Computed values

SiO2(101) surface (α-cristobalite) bearing 4.9 OH/nm² as single silanols, reaction O-Ta(NMe2)4* + OH → O-Ta(NMe2)3(OH)* + NMe2 (ligand's substitution by a radical; following O-H* + Ta(NMe2)5 → O-Ta(NMe2)4* + HNMe2; the grafted Ta is bonded to one O of the surface), 1.63 nm² supercell by r2SCAN+rVV10 (remark: the saddle may be that of another motion) => zero-point correction to the transition-state energy (relative to the separated reactants) 0.07 eV
α-germanium selenide, Ba_Ge defect, each chemical potential set to the energy per atom of the pure element by r2SCAN+rVV10 with HSE06 band edges (remark: not checked against measurements) => formation energy with Fermi level in mid gap -3.84 eV, most stable charge with Fermi level in mid gap 0.00 e
gas-phase dissociation Pt(CO)3(SMe2)⁺ → Pt(CO)3⁺ + Me2S by ωB97M-V//ωB97X-D3(BJ) (remark: not checked against measurements) => dissociation energy at 0 K 1.53 eV
added Re atom in a-Ta75Si25, inserted into the largest voids, then relaxed, average over sites by RPBE on r2SCAN geometries (remark: the same calculation in r2SCAN missed its lab check; a learned potential made the glass; some hops don't start from their lowest state; single hops understate the barrier to diffusion) => barrier of the easiest single hop 0.95 eV, solution energy at the easiest hop's saddle (against bulk Re) 1.97 eV
amorphous mixed oxide of indium, gallium and zinc in the atomic proportions 5:1:6, O atom (bonded to 3 In and 1 Zn at 2.01 to 2.36 Å), pristine, quenched model 7 by r2SCAN (remark: such values missed their lab check; a learned potential made the glass) => quadrupole coupling C_Q of ¹⁷O -1.63 MHz, field-gradient asymmetry η 0.24
polar orthorhombic hafnia (No. 29), C_O-C_O associate, charge +1, spin 1/2, on the O site with 4 Hf at a mean 2.18 Å and the O site with 4 Hf at a mean 2.18 Å, about C1 symmetry, nucleus: Hf with 6 O at 1.97 to 2.48 Å and 2 C at 2.27 to 2.29 Å, 2.27 Å from the atom with the most spin by PBEsol on HSE06 geometries (remark: hardly checked against measurements for such a metal; the electron may be partly the host's own; the orbital term is left out, and may be large; the isotropic part lacks core polarization) => isotropic ¹⁷⁷Hf hyperfine coupling a -9.96 MHz, axial ¹⁷⁷Hf hyperfine coupling b (A∥ = a + 2b) 5.57 MHz
SiO2 on GaN(1-100), Si atom (bonded to 3 O at 1.59 to 1.85 Å and 1 Ga at 2.51 Å; 1.8 Å from the defect's centre; 0.9 Å into the amorphous SiO2 from the interface) at an N vacancy (charge +1; 0.6 Å into the GaN from the interface) in a stack by HSE06 ΔSCF (remark: atoms' shifts narrowly missed their lab check; one small model of the interface; atoms move off their sites; the frozen core made Si's shifts 12% too large in test molecules) => core-level Si 2p binding-energy shift (relative to the mean line inside the amorphous SiO2 without the defect) 0.02 eV
RuAl(110), Al/Ru-terminated: cyclo[C(CC)CCHCHCH]* → cyclo[C(CC)CCCHCH]* + H* by rev-vdW-DF2 (remark: not checked against measurements) => reaction energy (each species adsorbed separately) 0.09 eV
quartz-type germania, P_Ge-Hf_Ge associate, charge +1, atom: O with 1 P at 1.52 Å and 1 Hf at 2.01 Å, 1.5 Å from the defect by r2SCAN => Bader charge of O (ground state) -1.46 e, change in the Bader charge of O (from the perfect crystal) -0.20 e
GaAs (gallium arsenide) (No. 216), ordered alloy formed by replacing 1 out of every 8 As atoms with P, cell formula Ga8As7P, SG F-43m, charge 0, shear plane (111), shear direction [11-2], other σij = 0 by PBEsol (remark: not checked against measurements; earlier instabilities weren't tested) => ideal shear strength (first peak of the true stress) 5.15 GPa, engineering shear strain at the peak stress 28 %, change in the ideal shear strength from the pure host's 2.1 %
amorphous mixed oxide of indium, gallium and zinc in the atomic proportions 3:2:1, O atom (bonded to 1 In, 1 Ga and 2 Zn at 1.84 to 2.29 Å), pristine, quenched model 5 by HSE06 on r2SCAN geometries (remark: such values missed their lab check; a learned potential made the glass) => quadrupole coupling C_Q of ¹⁷O 2.63 MHz
grain boundary diffusion of Ti along the Σ5 (310)[001] symmetric tilt grain boundary in fcc Rh by PBEsol (remark: the same calculation in r2SCAN missed its lab check; may depend on the cell's width) => migration barrier of the Ti interstitial or interstitialcy (along [001]) 0.46 eV, migration barrier of the Ti interstitial or interstitialcy (along [1-30]) 0.50 eV
aqueous [Ba(HPO4)(H2O)7], distorted dodecahedral, singlet, ligand bound by 1 phosphoryl O, protonated at phosphoryl O; ligand, in any protonation state: phosphate by B3LYP-D4/C-PCM with no outer waters => O-H bond length of the most positive H 0.970 Å, zero-point energy 496.0 kJ/mol, coordination number of Ba 8
amorphous In-Zn oxide (In:Zn = 1:3), In atom (with a share of the trapped electrons; neighbours O at 2.09, 2.17 and 2.23 Å; nearest metal Zn at 2.62 Å; 2.74 Å from the defect) at interstitial H (charge -1; as a hydroxyl; nearest metals Zn at 2.3 Å, Zn at 2.5 Å, Zn at 2.7 Å, In at 2.7 Å and In at 2.7 Å) by r2SCAN (remark: such values missed their lab check, which had only other elements; a learned potential made the glass; it may ionize in a larger cell; metals trap two of the electrons, and in HSE06 such forms are almost never as stable as charge +1) => quadrupole coupling C_Q of ¹¹⁵In -256 MHz, field-gradient asymmetry η 0.79
RhSi (rhodium silicide) (No. 62), P_i defect, preferred site, P from PH3 with H2 evolution by RPBE on rescaled r2SCAN geometries (remark: not checked against measurements; the lowest interstitial has a host atom off its site, which may take a high barrier to reach; in the undisturbed crystal it would dissolve less, bind to vacancies more strongly and perhaps move faster) => solution energy (without zero-point energy) 2.68 eV, solution energy (with zero-point energy from r2SCAN) 2.51 eV
unsupported w-AlN(0001) film (P6_3mc, 6 cation layers), 2×2 slab, Cl⁻ on the positive side and H⁺ on the negative side, each at a coverage of 4 per 33 Å² by PBEsol on r2SCAN+rVV10 geometries (remark: not checked against measurements; unsure, as the film's gap is nearly or fully closed in r2SCAN+rVV10; includes the effect of the field from its faces' net charge; the bare film is only metastable) => energy change from the bare film (per pair of charges put on the faces, taking up HCl, negative if favorable) -3.367 eV
CoCl adsorbed on Si-terminated CoSi2(111) precovered with 10.8 H per nm², supercell area of 1.12 nm² by optB88-vdW//rev-vdW-DF2 (remark: the same calculation in rev-vdW-DF2 missed its lab check on clean surfaces) => formation energy (against Co(s), HCl(g) and H2(g)) -1.13 eV, change in adsorption energy from the clean surface (positive if weaker) 0.05 eV
the reaction cyclo[C(CH2)CCHCHCH]* → cyclo[C(CH)CCHCHCH]* + H* on Si-terminated PtSi(011) (axes b < a < c) precovered with 15.8 Si per nm², 1.58 nm² cell by harmonic transition-state theory on optB88-vdW//rev-vdW-DF2 (remark: the same calculation in rev-vdW-DF2 missed its lab check on clean surfaces' barriers; the surface itself rearranges; the layer rearranges into a higher form than its reference, and a lower one may exist; the search may have missed a lower arrangement of the layer) => log10 of the forward rate constant in s⁻¹ (200 °C) 1.2, log10 of the forward rate constant in s⁻¹ (300 °C) 3.3, log10 of the forward rate constant in s⁻¹ (400 °C) 4.7
shorted MIM capacitor with a wurtzite Al0.67Sc0.33N(0001) dielectric and Mo(110) electrodes, 8 cation planes thick, ordered alloy with zigzag chains of the rarer cation, bcc Mo strained to fit the film, abrupt single-domain model, polarized from bottom to top, with one N vacancy in the outermost layer at the top interface, one per 83 Å², neutral cell by PBEsol on r2SCAN+rVV10 geometries (remark: not checked against measurements) => vacancy formation energy (relative to N2 at 0 K, uncorrected) 2.92 eV
one C atom on suspended monolayer graphene with a mono-H-terminated V6 vacancy (6 terminated rim atoms) by rev-vdW-DF2 on r2SCAN+rVV10 geometries (remark: r2SCAN+rVV10 missed the one such barrier measured; a lower site may be missing; only between two bound sites, not for getting free; leaving the opening costs more; changing places with one of the sheet's atoms may be far easier; partly strain, at r2SCAN+rVV10's lattice constant) => barrier to pass through the sheet from where it lands 1.85 eV
initial complex formed between NbCl5 and CH3CH2OH in the gas phase before protolytic cleavage to Nb(CH3CH2O)Cl4 and HCl, multiplicity: singlet by r2SCAN-D4//ωB97X-D3(BJ) (remark: not checked against measurements) => enthalpy at 298 K relative to the separated reactants -79.9 kJ/mol
Sn diffusion along the coincidence interface of Cu(111) with bcc Ta(110), domain matching at 14:10 surface unit cells, 10.2° twist, Ta carrying strains of 3.1% and -2.7% by r2SCAN (remark: this method missed its lab check; an idealized interface) => segregation energy from its most stable site in bulk Cu (negative if bound) -0.49 eV
chlorine interstitial in the subsurface region of Mo(100), 1.3 Cl/nm², most stable site at a depth of 2.15–4.3 Å by rev-vdW-DF2 (remark: metastable, as a structure with a displaced host atom lies over 1 eV lower) => height of Cl above the clean surface's top atoms -4.11 Å, distance from Cl to the nearest Mo 2.19 Å, Bader charge of Cl -0.90 e
P on Si's site with added H near the interface of nitrided SiO2 on 4H-SiC(11-20), 2.2 Å into the 4H-SiC from interface 1 by HSE06 (remark: one site in one model; its depth differs with its charge) => net spin moment (charge state +2) 0.00 μB